Simulation summary

1. Ni(CH2CHCH2)Cp adsorbed on Al/Ni-terminated NiAl(110) precovered with 12.8 Al per nm², slab cell with a surface area of 0.94 nm²: rev-vdW-DF2 work function change on adsorption -0.33 eV